Y6GeSe2S3 (C2/m) was studied in r2SCAN, where its elastic constant (C46) equals 24.7 GPa.
Within r2SCAN, PdRhCa2P2 (Pmc2_1) is found to have an elastic constant (C11) of 114 GPa, an elastic constant (C12) of 50.5 GPa, an elastic constant (C13) of 51.7 GPa, an elastic constant (C22) of 216 GPa, an elastic constant (C23) of 80.1 GPa and an elastic constant (C33) of 176 GPa.
Zn9Zr2La (R-3m) was studied in r2SCAN, where its elastic constant (C11) equals 166 GPa, its elastic constant (C12) equals 60.8 GPa, its elastic constant (C13) equals 65.0 GPa, its elastic constant (C33) equals 159 GPa, its elastic constant (C44) equals 64.0 GPa and its elastic constant (C14) equals -1.8 GPa.
Within r²SCAN+rVV10, La3SbTe2 (C2/c) is found to have an elastic constant (C46) of 24.7 GPa.